{"compound": "Zr3Pt", "space_group": "Pm-3n", "system": "wavelength: 633, thickness: 10", "method": "DFT (r2SCAN)", "mean absorption of a small sphere in water from 700 to 1350 nm [μm² per μm³]": 3.6, "mean ε2 of the transitions between bands from 800 to 2500 nm": 56.2}
{"compound": "NiAs-type titanium monosulfide", "method": "DFT (r2SCAN)", "mean absorption of a small sphere in water from 700 to 1350 nm [μm² per μm³]": 5.4, "mean absorption of a small sphere in water from 400 to 700 nm [μm² per μm³]": 20.4}